First-principles data

Formula, Case, Functional, Remark, ΔBE(Ga 2p3/2) vs. the substrate peak [eV]
bare amorphous InGaZnO4 substrate, "surface Ga atom (bonded to 4 O, and to O of the adsorbate; 1.9 Å below the adsorbate-free surface's top heavy atom) beside intact adsorbed Si(OEt)4, adsorbed at an areal density of 0.86/nm²", HSE06 ΔSCF on r2SCAN+rVV10 geometries, "its lab check passed, but had no case like this; one small patch, and a learned potential made the glass; at best metastable, as a reacted form is lower", 0.29